Calculated properties

Ru4IrNiAl6 (space group P4mm), neutral ruthenium vacancy (site 4 of 4), 48-atom cell by optPBE-vdW → DOS within ~0.4 eV of EF 0.517 states/eV per atom
La2PtPd3Al4 (space group P-4m2), gallium substitutional on aluminum (site 2 of 3), 1 in 16 by r²SCAN+rVV10 → DOS within ~0.4 eV of EF 0.681 states/eV per atom